| formula | symmetry | case | method | computed bandgap [eV] |
|---|---|---|---|---|
| trigonal S2SnTe2Zr | P3m1, No. 156 | uniaxially strained by +1.5% along [11-20] | DFT (LDA) | 0.00 |
| monoclinic Mg3Nb2O8 | C2/m, No. 12 | uniaxially strained by -4.5% along [001] | MVS | 5.10 |
| tetragonal CaHfPt2 | P4/mmm, No. 123 | - | r2SCAN+rVV10 | 0.00 |
| monoclinic GeSi2 | P2/m, No. 10 | - | hybrid DFT (HSE06) | 1.01 |
| trigonal C4Si3Ti | P3m1, No. 156 | uniaxially strained by +2.4% along [0001] | DFT (LDA) | 0.75 |
| trigonal AuInPd4 | P3m1, No. 156 | at the lattice parameters of AuAg4In | hybrid DFT (HSE06) | 0.00 |
| cubic BaF6Fr2Sr | Fm-3m, No. 225 | - | DD-RSH-CAM | 11.13 |
| MgZnSe2 | R3m | - | DD-PBE0+SOC | 2.82 |
| trigonal Li2NaSb2Y | P-3m1, No. 164 | - | vdW-DF-C09 | 0.00 |
| Ag2HgSiTe4 | Pmn21 | - | hybrid DFT (HSE06) | 0.77 |
| orthorhombic MoS4Zr | Pmmn, No. 59 | uniaxial ε_[100] = +3.6%, ε⊥ = 0 | r2SCAN+D3(BJ) | 0.00 |
| La2O2ClBr | P4mm | - | hybrid DFT (HSE06) | 5.59 |